First-principles data

Crystal; Symmetry; System; Theory; Theoretical band-gap energy [eV]
SnPb2O4; P1; +4.5% biaxial strain in the (001) plane; hybrid DFT (HSE06); 2.59